Calculated properties

Calculations on the (01-12) SrNi4O8 surface [R-3m, no. 166] with DFT (r2SCAN) yield a surface energy γ of 0.8 J/m2.

With DFT (r2SCAN), we obtain for the (100) surface of Sc2Au2Sn [P4/mbm] a surface energy γ of 1.2 J/m2.

Calculations on the (1 0 2) Mn6RhPt surface [P4/mmm, no. 123] with DFT (r2SCAN) yield a surface energy γ of 1.9 J/m2.

Calculations on the (010) surface of Zr2S [Pnnm] with DFT (PBEsol) yield a surface energy γ of 1.6 J/m2.

With DFT (r2SCAN), we obtain for the (1 1 2) HfTaNb14 surface [Cmmm, no. 65] a surface energy γ of 2.4 J/m2.

With DFT (r2SCAN), we obtain for the (1 3 1) MnIr2 surface [Cmcm, no. 63] a surface energy γ of 2.4 J/m2.

Calculations on the (1 0 0) orthorhombic NaClO4 surface with DFT (r2SCAN) yield a surface energy γ of 0.1 J/m2.

Calculations on the (1 0 2) CaRhBi2 surface [P4/nmm, no. 129] with DFT (r2SCAN) yield a surface energy γ of 0.6 J/m2.

With DFT (r2SCAN), we obtain for the (1 1 0) Li2PtGa surface [F-43m, no. 216] a surface energy γ of 1.0 J/m2.

With DFT (r2SCAN), we obtain for the (0 1 0) orthorhombic CaCl2 surface [Pnnm, no. 58] a surface energy γ of 0.3 J/m2.

With DFT (r2SCAN), we obtain for the (10-11) Ti3Te4 surface [P63/m, no. 176] a surface energy γ of 0.6 J/m2.

With r2SCAN+rVV10, we obtain for the (100) surface of Se2I2 [Aea2] a surface energy γ of 0.2 J/m2.